Calculated properties

* In-Ga-Zn oxide (amorphous, 5:1:6 metal atomic ratio), Zn atom (neighbours O at 1.93, 1.93 and 1.95 Å; H at 1.68 Å; nearest metal In at 3.15 Å; 1.68 Å from the defect) at interstitial H (charge -1; as H on metal; nearest metals Zn at 1.7 Å, In at 1.9 Å, Zn at 2.2 Å, Zn at 3.3 Å and In at 3.5 Å): r2SCAN (remark: such values missed their lab check; a learned potential made the glass; usually not the lowest form at this charge; the sign means little, as η is near 1) ⁶⁷Zn C_Q -13.1 MHz, quadrupolar asymmetry parameter ηQ 1
* amorphous ternary oxide containing gallium and zinc in a mole ratio of 1 to 2, Zn atom (bonded to 5 O at 1.94 to 2.40 Å), sample 3, generated by quenching, no defect introduced: HSE06 on r2SCAN geometries (remark: such values missed their lab check; a learned potential made the glass) ⁶⁷Zn C_Q -23.2 MHz
* amorphous In-Zn oxide (In:Zn = 1:3), Zn atom (neighbours O at 1.88, 1.93 and 1.94 Å; nearest metal Zn at 3.01 Å; 2.13 Å from the defect) at an O vacancy (charge +2; the missing O was bonded to 4 Zn; nearest metals Zn at 1.8 Å, Zn at 1.9 Å, Zn at 2.0 Å, Zn at 2.1 Å and Zn at 3.0 Å): r2SCAN (remark: such values missed their lab check; a learned potential made the glass) ⁶⁷Zn C_Q 50.3 MHz, quadrupolar asymmetry parameter ηQ 0.34
* amorphous In-Ga-Zn oxide (In:Ga:Zn = 1:3:2), Zn atom (bonded to 4 O; 3.15 Å from the defect) at an O vacancy (charge +2; the missing O was bonded to 1 In and 2 Ga; nearest metals In at 2.2 Å, Ga at 2.4 Å, Ga at 2.8 Å, Ga at 2.9 Å and Zn at 3.0 Å): LAK on r2SCAN geometries (remark: such values missed their lab check; a learned potential made the glass) ⁶⁷Zn C_Q 14.6 MHz
* amorphous ternary oxide containing gallium and zinc in a mole ratio of 1 to 1, Zn atom (bonded to 4 O; 3.93 Å from the defect) at an O vacancy holding one H (charge +1; as H on metal; the missing O was bonded to 1 Ga and 2 Zn; nearest metals Zn at 1.6 Å, Zn at 1.9 Å, Ga at 2.8 Å, Ga at 3.2 Å and Ga at 3.4 Å): LAK on r2SCAN geometries (remark: such values missed their lab check; a learned potential made the glass; includes a lasting rearrangement of the glass) ⁶⁷Zn C_Q 24.8 MHz
* amorphous In-Ga-Zn oxide (In:Ga:Zn = 1:3:6), Zn atom (bonded to 4 O; to 5 O without the defect; 2.41 Å from the defect) at an O vacancy (charge +2; the missing O was bonded to 1 Ga and 2 Zn; nearest metals Zn at 2.3 Å, Zn at 2.4 Å, Ga at 2.5 Å, Zn at 2.9 Å and Ga at 3.0 Å): LAK on r2SCAN geometries (remark: such values missed their lab check; a learned potential made the glass) ⁶⁷Zn C_Q 35.1 MHz
* amorphous ternary oxide containing gallium and zinc in a mole ratio of 1 to 5, Zn atom (bonded to 4 O at 1.89 to 2.01 Å), sample 3, generated by quenching, no defect introduced: r2SCAN (remark: such values missed their lab check; a learned potential made the glass) ⁶⁷Zn C_Q -19.8 MHz, quadrupolar asymmetry parameter ηQ 0.33
* In-Ga-Zn oxide (amorphous, 1:1:4 metal atomic ratio), Zn atom (bonded to 4 O; 2.59 Å from the defect) at interstitial H (charge +1; as a hydroxyl; nearest metals Zn at 2.4 Å, Zn at 2.4 Å, Zn at 2.4 Å, Zn at 2.6 Å and In at 2.7 Å): r2SCAN (remark: such values missed their lab check; a learned potential made the glass; includes a lasting rearrangement of the glass) ⁶⁷Zn C_Q 26.3 MHz, quadrupolar asymmetry parameter ηQ 0.53
* amorphous In-Ga-Zn oxide (In:Ga:Zn = 2:1:3), Zn atom (bonded to 4 O at 1.96 to 2.07 Å), defect-free, quenched sample 3: HSE06 on r2SCAN geometries (remark: such values missed their lab check; a learned potential made the glass) ⁶⁷Zn C_Q 18.9 MHz
* In-Ga-Zn oxide (amorphous, 3:2:1 metal atomic ratio), Zn atom (bonded to 4 O; 3.03 Å from the defect) at an O vacancy holding one H (charge -1; as H on metal; the missing O was bonded to 2 In, 1 Ga and 1 Zn; nearest metals Ga at 1.6 Å, In at 2.1 Å, In at 2.2 Å, Zn at 2.9 Å and Zn at 3.0 Å): LAK on r2SCAN geometries (remark: such values missed their lab check; a learned potential made the glass; it may ionize in a larger cell; metals trap two of the electrons, and in HSE06 such forms are almost never as stable as charge +1) ⁶⁷Zn C_Q 30.5 MHz
* a-InGaZnO4, Zn atom (bonded to 3 O and 1 H; to 4 O without the defect; 1.72 Å from the defect) at interstitial H (charge -1; as H on metal; nearest metals Ga at 1.7 Å, Zn at 1.7 Å, Zn at 2.7 Å, Ga at 3.3 Å and Ga at 3.3 Å): r2SCAN (remark: such values missed their lab check; a learned potential made the glass; usually not the lowest form at this charge; includes a lasting rearrangement of the glass; the sign means little, as η is near 1) ⁶⁷Zn C_Q 17.4 MHz, quadrupolar asymmetry parameter ηQ 0.96
* amorphous In-Zn oxide (In:Zn = 1:2), Zn atom (bonded to 5 O; 2.48 Å from the defect) at interstitial H (charge -1; as a hydroxyl; nearest metals Zn at 2.5 Å, In at 2.8 Å, Zn at 2.9 Å, Zn at 3.1 Å and In at 3.1 Å): HSE06 on r2SCAN geometries (remark: such values missed their lab check; a learned potential made the glass; it may ionize in a larger cell; metals trap two of the electrons, and in HSE06 such forms are almost never as stable as charge +1) ⁶⁷Zn C_Q 10.3 MHz
* In-Ga-Zn oxide (amorphous, 1:4:1 metal atomic ratio), Zn atom (bonded to 4 O; 3.89 Å from the defect) at an O vacancy (charge +2; the missing O was bonded to 2 Ga and 1 Zn; nearest metals Ga at 2.3 Å, Zn at 2.4 Å, Ga at 2.6 Å, Ga at 3.5 Å and Ga at 3.6 Å): HSE06 on r2SCAN geometries (remark: such values missed their lab check; a learned potential made the glass) ⁶⁷Zn C_Q -30.2 MHz
* In-Ga-Zn oxide (amorphous, 5:1:3 metal atomic ratio), Zn atom (bonded to 5 O; to 4 O without the defect; 2.87 Å from the defect) at an O vacancy with one H 3.8 Å away (charge -1; as H on metal; the missing O was bonded to 1 Ga and 2 Zn; the metals nearest to the vacant site are In at 1.6 Å, In at 1.8 Å, Zn at 1.9 Å, Zn at 3.5 Å and In at 3.6 Å): r2SCAN (remark: such values missed their lab check; a learned potential made the glass; it may ionize in a larger cell; metals trap two of the electrons, and in HSE06 such forms are almost never as stable as charge +1) ⁶⁷Zn C_Q 17.3 MHz, quadrupolar asymmetry parameter ηQ 0.55
* In-Ga-Zn oxide (amorphous, 10:1:1 metal atomic ratio), Zn atom (bonded to 4 O at 1.94 to 2.03 Å), sample 5, generated by quenching, no defect introduced: HSE06 on r2SCAN geometries (remark: such values missed their lab check; a learned potential made the glass) ⁶⁷Zn C_Q 19.8 MHz
* amorphous ternary oxide containing indium and zinc in a mole ratio of 1 to 5, Zn atom (bonded to 4 O at 1.91 to 2.02 Å), sample 4, generated by quenching, no defect introduced: HSE06 on r2SCAN geometries (remark: such values missed their lab check; a learned potential made the glass) ⁶⁷Zn C_Q -21.3 MHz
* amorphous Ga-Zn oxide (Ga:Zn = 2:1), Zn atom (bonded to 5 O; 3.71 Å from the defect) at an O vacancy (charge 0; the missing O was bonded to 2 Ga and 1 Zn; nearest metals Ga at 1.4 Å, Ga at 1.6 Å, Zn at 2.4 Å, Ga at 3.1 Å and Ga at 3.3 Å): LAK on r2SCAN geometries (remark: such values missed their lab check; a learned potential made the glass) ⁶⁷Zn C_Q 23.2 MHz
* In-Ga-Zn oxide (amorphous, 1:1:2 metal atomic ratio), Zn atom (bonded to 4 O; 3.44 Å from the defect) at an O vacancy holding two H (charge 0; as two H on metals; the missing O was bonded to 2 In and 2 Zn; nearest metals Zn at 1.8 Å, In at 2.2 Å, In at 2.4 Å, Zn at 2.6 Å and Ga at 3.3 Å): HSE06 on r2SCAN geometries (remark: such values missed their lab check; a learned potential made the glass) ⁶⁷Zn C_Q 42.2 MHz
* In-Ga-Zn oxide (amorphous, 1:2:1 metal atomic ratio), Zn atom (bonded to 4 O; to 5 O without the defect; 2.64 Å from the defect) at an O vacancy (charge +2; the missing O was bonded to 2 In, 1 Ga and 1 Zn; nearest metals Ga at 2.1 Å, In at 2.3 Å, Zn at 2.6 Å, In at 3.1 Å and Zn at 3.3 Å): LAK on r2SCAN geometries (remark: such values missed their lab check; a learned potential made the glass; the sign means little, as η is near 1) ⁶⁷Zn C_Q 26.4 MHz
* In-Ga-Zn oxide (amorphous, 2:3:1 metal atomic ratio), Zn atom (bonded to 4 O; to 5 O without the defect; 2.37 Å from the defect) at an O vacancy (charge 0; the missing O was bonded to 2 In, 1 Ga and 1 Zn; nearest metals In at 1.9 Å, Ga at 2.2 Å, Zn at 2.4 Å, In at 2.8 Å and Ga at 3.5 Å): HSE06 on r2SCAN geometries (remark: such values missed their lab check; a learned potential made the glass) ⁶⁷Zn C_Q 32.4 MHz
* amorphous ternary oxide containing indium and zinc in a mole ratio of 1 to 1, Zn atom (bonded to 4 O; 2.79 Å from the defect) at interstitial H (charge -1; as a hydroxyl; nearest metals Zn at 2.4 Å, Zn at 2.5 Å, Zn at 2.8 Å, Zn at 2.8 Å and Zn at 2.8 Å): HSE06 on r2SCAN geometries (remark: such values missed their lab check; a learned potential made the glass; it may ionize in a larger cell; metals trap two of the electrons, and in HSE06 such forms are almost never as stable as charge +1) ⁶⁷Zn C_Q -17.0 MHz
* amorphous In-Zn oxide (In:Zn = 2:1), Zn atom (neighbours O at 1.83, 1.85 and 2.01 Å; nearest metal In at 2.82 Å; 3.11 Å from the defect) at interstitial H (charge +1; as a hydroxyl; nearest metals Zn at 2.5 Å, In at 2.6 Å, In at 2.7 Å, In at 3.1 Å and Zn at 3.1 Å): LAK on r2SCAN geometries (remark: such values missed their lab check; a learned potential made the glass; includes a lasting rearrangement of the glass) ⁶⁷Zn C_Q 49.6 MHz, quadrupolar asymmetry parameter ηQ 0.77
* In-Ga-Zn oxide (amorphous, 3:1:1 metal atomic ratio), Zn atom (neighbours O at 1.92, 1.93 and 1.98 Å; H at 1.75 Å; nearest metal Ga at 2.96 Å; 1.75 Å from the defect) at an O vacancy holding two H (charge 0; as two H on metals; the missing O was bonded to 4 In; nearest metals In at 2.1 Å, In at 2.2 Å, In at 2.4 Å, In at 2.6 Å and In at 3.8 Å): HSE06 on r2SCAN geometries (remark: such values missed their lab check; a learned potential made the glass; the structure isn't a minimum in HSE06) ⁶⁷Zn C_Q 21.8 MHz, quadrupolar asymmetry parameter ηQ 0.74
* In-Ga-Zn oxide (amorphous, 2:1:2 metal atomic ratio), Zn atom (bonded to 4 O; 3.80 Å from the defect) at interstitial H (charge -1; as H on metal; nearest metals Zn at 1.6 Å, In at 1.9 Å, Ga at 3.4 Å, Zn at 3.5 Å and Zn at 3.5 Å): LAK on r2SCAN geometries (remark: such values missed their lab check; a learned potential made the glass; usually not the lowest form at this charge) ⁶⁷Zn C_Q 18.6 MHz